DFT results

compound, symmetry, system, method, remark, E_surf [J m⁻²], measured
MoP2 (molybdenum diphosphide), "Cmc2_1, orthorhombic", "(010) face, film thickness 11.2 Å", PBE, doubtful: it includes the strain energy of another functional's geometry, 1.28, -
InAs (indium arsenide), "Pa-3, cubic", "(001) face, film thickness 7.4 Å", PBE, doubtful: it includes the strain energy of another functional's geometry, 0.18, "InAs (F-43m): surface energy = 0.43 J/m² (single crystal, (110) face, indentation)"
Cd2HgSeTe2 (11-20), "P3m1, trigonal", film thickness 4.5 Å, PBEsol, -, 0.20, -
CuGaOS (11-20), "P3m1, trigonal", film thickness 3.5 Å, PBEsol, -, 0.04, -
InBi, F-43m, "(110) surface, 4.8 Å film", MACE-MPA-0 (machine-learned potential), -, 0.24, -
FeNiB2 (010), "P2_1/m, monoclinic", film thickness 7.5 Å, r2SCAN, doubtful: it includes the strain energy of another functional's geometry, 3.10, -
GeSiCSn (11-20), "P3m1, trigonal", film thickness 7.4 Å, MACE-MPA-0 (machine-learned potential), -, 0.92, -
B1 zirconium nitride (001), -, film thickness 20.5 Å, PBEsol, -, 1.58, -
TiNiSi (001), "P4/nmm, tetragonal", film thickness 18.6 Å, PBE, -, 1.80, -
BaNa9, P-6m2, "(11-20) surface, 3.9 Å film", PET-OMat-S (machine-learned potential), -, 0.19, -
AuCuAl4 (110), "Cmme, orthorhombic", film thickness 6.6 Å, EAM (force field), -, 1.03, -
ZrTiSi4 (110), "F222, orthorhombic", film thickness 8.5 Å, PBEsol, -, 2.26, -
MnP-type palladium monosilicide (010), -, film thickness 5.2 Å, PBE, -, 1.23, -
SnGe2O6 (001), "C2/c, monoclinic", film thickness 7.9 Å, LDA, doubtful: it includes the strain energy of another functional's geometry, 1.54, -
Pt2SSe2Te, Cm, "(010) surface, 7.6 Å film", PBEsol, -, 1.04, -
LuCuNI (11-20), "P3m1, trigonal", film thickness 7.4 Å, PBE+D3(BJ)+U, doubtful: it includes the strain energy of another functional's geometry, 0.92, -
GaAlAs2 (010), "Pmc2_1, orthorhombic", film thickness 6.9 Å, PBEsol, -, 0.69, -
thortveitite (scandium disilicate), -, "(110) face, film thickness 15.4 Å", SevenNet-0 (machine-learned potential), -, 0.87, -
antifluorite Li2Te, Fm-3m, "(111) surface, 14.9 Å film", SCAN, doubtful: it includes the strain energy of another functional's geometry, 0.27, -
AlBN2, Pmc21, "(010) surface, 15.1 Å film", PET-OMat-S (machine-learned potential), -, 2.75, -
CaTlScN2 (11-20), "R3m, rhombohedral", film thickness 3.4 Å, rev-vdW-DF2, doubtful: it includes the strain energy of another functional's geometry, 1.28, -
LaRhGe3 (100), "I4mm, tetragonal", film thickness 4.5 Å, optB88-vdW, doubtful: it includes the strain energy of another functional's geometry, 1.07, -
Cu2InAlO4 (11-20), "P-3m1, trigonal", film thickness 6.1 Å, PBEsol, -, 0.82, -
NiCoO2 (11-20), "R-3m, rhombohedral", film thickness 5.6 Å, PBEsol, -, 1.49, -
SrLaGaO4, I4mm, "(100) surface, 5.8 Å film", PBEsol, -, 1.23, -
hcp Hf, P63/mmc, "(11-20) surface, 8.0 Å film", r2SCAN, doubtful: it includes the strain energy of another functional's geometry, 2.01, -
wurtzite gallium phosphide (11-20), "P6_3mc, hexagonal", film thickness 7.7 Å, MS2, doubtful: it includes the strain energy of another functional's geometry, 0.77, "GaP (zinc-blende, F-43m): surface energy = 1.9 J/m² ((110) face)"
Zn3SO2 (110), "Cmc2_1, orthorhombic", film thickness 10.2 Å, MACE-MPA-0 (machine-learned potential), -, 0.50, -
NbSiAs (100), "P4/nmm, tetragonal", film thickness 8.8 Å, PET-MAD-S 1.6 (machine-learned potential), -, 2.03, -
β-platinum(II) iodide (010), "P2_1/c, monoclinic", film thickness 12.8 Å, PBE, doubtful: it includes the strain energy of another functional's geometry, 0.37, -
TiHfCN (110), "P4/mmm, tetragonal", film thickness 6.7 Å, PBE, -, 1.51, -
TiPtSi (010), "Pnma, orthorhombic", film thickness 5.7 Å, PW91, doubtful: it includes the strain energy of another functional's geometry, 2.17, -